[r2SCAN+rVV10] bare Ru(0001), N atom (in C2H6N; bonded to 2 C, and to Ru of the surface) of reacted W(NtBu)2(NMe2)2 (split into C10H24N3W (on Ru) and C2H6N (on Ru)), coverage 0.63 per nm² (remark: other products may be lower): N-C bond length (min) = 1.42 angstrom, distance from N to its farthest bonded C neighbor = 1.43 angstrom, adsorbate–substrate bond distance d(N–Ru) = 2.06 angstrom, height along the surface normal, measured from the adsorbate-free slab's topmost heavy atom = 2.1 angstrom